With HSE06 on r2SCAN+rVV10 geometries, we obtain for a free-standing (010) film of 6 cation layers cut from polar orthorhombic (Pca21) Hf0.5Zr0.5O2 (polar axis c, Hf and Zr in alternate planes, with 2 HF taken up on each face per 27 Å² cell) (remark: this method missed its lab check; sensitive to the arrangement of H; the k-mesh can miss a band edge) an ionization energy from the bulk VBM averaged over both surfaces of 8.78 eV.